First-principles data

Y4As3F3 (space group P2/m); PBE (remark: without LO-TO splitting); highest optical phonon frequency at Γ: 510 cm⁻¹
CuAu-I ordered InGaAs2; PET-MAD-S 1.6 (machine-learned potential); cell volume per atom: 25.6 Å³/atom
cubic VCoSi (space group F-43m); PBEsol (remark: without LO-TO splitting); highest optical phonon frequency at Γ: 373 cm⁻¹
tetragonal Li2MnCoAs2 (space group P-4m2), +1.6% [100] uniaxial strain; PBE (remark: doubtful); cell volume per atom: 15.2 Å³/atom
cubic spinel ZnIn2O4, +1.2% [001] uniaxial strain; HSE06@PBE; calculated band gap: 2.60 eV
monoclinic Ti2SiGe3 (space group Cm), in the unit cell of Sn2SiGe3; r²SCAN; density of states within about 0.2 eV of the Fermi energy: 0.904 states/eV per atom
TiAsCl (space group P3m1), +1% biaxial strain in the (0001) plane; PBE+D3(BJ) (remark: without LO-TO splitting); highest optical phonon frequency at Γ: 318 cm⁻¹
orthorhombic AlB3N4 (space group Imm2), at a pressure of 0.5 GPa; GFN1-xTB (tight binding) (remark: doubtful: it relaxed to a cell whose proportions differ from the given one's by over 8%); cell volume per atom: 11.0 Å³/atom
cubic perovskite SrTaO3 (space group Pm-3m); PBEsol; density of states within about 0.2 eV of the Fermi energy: 0.222 states/eV per atom
3R-MoS2 (space group R3m), (0001) biaxial strain, ε∥ = -3%, ε⊥ = 0; LDA; calculated min. direct gap: 1.979 eV
SnGe3Se4, ultrathin sheet, under an in-plane biaxial strain of -0.8%; PBE+SOC; orientationally averaged effective hole mass (harmonic average): 0.181 m_e
orthorhombic Ge7C (space group Amm2); PBEsol; ΔHf: 0.40 eV per atom
orthorhombic MnRu2Co (space group Imm2); optB88-vdW; density of states within about 0.2 eV of the Fermi energy: 1.246 states/eV per atom; Fermi velocity averaged over the Fermi surface: 2.558 10⁵ m/s; spin polarisation in the vicinity of the Fermi level: 2.60 %; maximum local spin moment: 2.719 μ_B
cubic ScPb2BiS6 (space group Fm-3m); PET-OMAD-S (machine-learned potential); lowest zone-centre optic mode frequency (negative when imaginary): -163.6 cm⁻¹
rhombohedral Ti2CN (space group R-3m), biaxially strained by +2% in the (0001) plane; PBE; cell volume per atom: 10.2 Å³/atom
monoclinic Mg2CdZnS4 (space group Cm); PBE; ΔHf: -1.07 eV per atom
cubic SrCaFeBiO6 (space group F-43m); PBE (remark: doubtful: it includes the strain energy of another functional's geometry); ΔHf: -1.77 eV per atom
NbSSe, ultrathin sheet; PBEsol; mean distance to the closest neighbouring atom: 2.499 Å; z_max − z_min of the atomic positions: 3.220 Å; cell parameter a: 3.361 Å; ⟨dNN⟩ (Nb site, 6-fold coordination): 2.523 Å
rhombohedral Mn3SnN (space group R-3m); PBE; cell parameter a: 5.556 Å; c-axis length: 7.071 Å; crystal density: 7.840 g/cm³; mean distance to the closest neighbouring atom: 2.148 Å
BaSrZrSnO6 (space group P42/m); rigid-ion Morse (force field) (remark: doubtful; without LO-TO splitting); highest optical phonon frequency at Γ: 904 cm⁻¹
BiRu2AsO6 (space group R3), -1% biaxial strain in the (0001) plane; PBEsol; cell volume per atom: 11.5 Å³/atom
monoclinic Zr2Se3S (space group Cm), biaxially strained by +1% in the (100) plane; PET-OMat-S+D3(BJ) (machine-learned potential); elastic strain energy: 1.882 meV/atom; average in-plane stress (tensile positive): 1.243 GPa
trigonal BaZnSe2 (space group P3m1); AM05; calculated min. direct gap: 1.073 eV
tetragonal CoPd2Si6 (space group I4/mmm); PET-OMat-S (machine-learned potential); C44: 26.70 GPa